Simulation summary

According to HSE06, C$_{22}$H$_{12}$S (#4) has a calculated smallest direct band-gap energy E$_g$,dir of 2.60 eV and a calculated SOC-corrected band gap of 2.49 eV.
At the r2SCAN+rVV10 level, ZrInAuTe$_3$ (#63) shows a 400–700 nm absorption cross section per volume of a sphere in water in the small-particle limit of 12 μm²/μm³ and a 700–1350 nm absorption cross section per volume of a sphere in water in the small-particle limit of 2.8 μm²/μm³.
According to HSE06, VGdO$_3$ (#7) has a largest unsigned sphere-projected magnetic moment among gadolinium sites of 6.89 μ_B and a largest unsigned sphere-projected magnetic moment among vanadium sites of 1.41 μ_B.
According to r2SCAN, BaPd2S3 (P41212) has a bandgap pressure coefficient α$_P$ of 35.8 meV/GPa, a calculated ∂E$_g$/∂(ln V) of -2.05 eV, a calculated volume deformation potential of the minimum direct band gap of -2.97 eV and a K of 57.4 GPa.
According to HSE06, Tl3CeBi2Se6 (C2/m) has a calculated smallest direct band-gap energy E$_g$,dir of 1.61 eV.
According to r2SCAN+U, Tl-1212 Cu$_2$YSr$_2$TlO$_7$ has an average Bader volume of Tl of 18.7 Å³, an average Bader volume of Sr of 16.3 Å³, an average Bader volume of Y of 11.7 Å³, an average Bader volume of Cu of 9.3 Å³ and an average Bader volume of O of 13.1 Å³.
At the r2SCAN level, HgEr (#221) shows an interband ε$_2$ at 0.5 eV of 21, an interband ε$_2$ at 0.75 eV of 14, an interband ε$_2$ at 1 eV of 12, an interband ε$_2$ at 1.25 eV of 15, an interband ε$_2$ at 1.5 eV of 19 and an interband ε$_2$ at 2 eV of 16.
At the r2SCAN level, Ba3ScTa2O9 (P-3m1) shows an ε$_1$ at 633 nm of 2.2 and an imaginary part of the dielectric function at 633 nm of 0.81.
According to r2SCAN, RuFeBaAs$_2$ (#119) has an elastic constant C$_{11}$ of 128 GPa, an elastic constant C$_{12}$ of 34.9 GPa, an elastic constant C$_{13}$ of 61.8 GPa, an elastic constant C$_{33}$ of 97.7 GPa, an elastic constant C$_{44}$ of 37.0 GPa and an elastic constant C$_{66}$ of 38.1 GPa.
At the r2SCAN level, Al$_2$Pd$_3$ (#194) shows an average Bader volume of Pd of 21.1 Å³ and an average Bader volume of Al of 8.9 Å³.
At the r2SCAN+rVV10 level, C$_{20}$H$_{24}$ (#148) shows an E_above_hull of 116 meV per atom, a cohesive energy E$_c$ of 4.84 eV atom⁻¹ and a density of 1.14 g/cm3.
At the r2SCAN shifted to the HSE06 gap level, In$_3$Na$_3$TeS$_8$ (#166) shows a refractive index at 589 nm (E ⊥ c) of 3.13 and an index of refraction for c-polarized light (589 nm) of 2.73.